Computed values

Calculations on Mg2HgZn2Te5 in I-4m2 with PBEsol yield a volume of 31.4 A^3/atom. Calculations on Ba2MgO6U in Fm-3m (+1% biaxial strain in the (111) plane) with PET-OMat-S+D3(BJ) (machine-learned potential) yield an energy relative to the unstrained structure of 2.003 meV atom⁻¹ and a mean in-plane stress σ$_∥$ (positive = tensile) of 2.119 GPa. Calculations on AgInBi in R3m with r²SCAN yield a mass per unit volume of 9.408 g/cm³, an average nearest-neighbor distance of 2.954 Å, a lattice constant a of 3.509 Å, a c-axis lattice parameter of 21.43 Å and an average of the 12 shortest interatomic distances from the Bi site of 3.384 Å. Calculations on ordered Hf$_{0.5}$Ti$_{0.5}$Ag$_5$ in I4/mmm (+1% uniaxial strain along [001]) with PBEsol yield a density of electronic states g(E) within roughly 0.4 eV on either side of the Fermi level of 0.560 states/eV per atom, an energy relative to the unstrained structure of 0.404 meV atom⁻¹ and a uniaxial stress (tension positive) of 0.660 GPa.